First-principles data

With HSE06, we obtain for a Se-on-Zr substitution in a-O0.6667Zr0.3333 (mean over sites) (remark: this method failed its lab check; a learned potential made the glass) a (2+/+) level relative to the valence band maximum of 2.10 eV, a (2+/+) level's depth below the conduction band minimum of 3.10 eV, a (+/0) level relative to the valence band maximum of 0.96 eV, a (+/0) level's depth below the conduction band minimum of 4.25 eV, a (0/−) level relative to the valence band maximum of 3.82 eV and a (0/−) level's depth below the conduction band minimum of 1.39 eV.